r²SCAN run on GaAs (F-43m), Bi on As's site at the As core of the Frank partial of vacancy type, Burgers vector 1/3⟨111⟩, line along ⟨110⟩, fault plane (111), lowest core structure found, one defect per 16.0 Å of line (remark: not checked against measurements) finished: transition level above the bulk valence band (+2/0, at the core) = 0.36 eV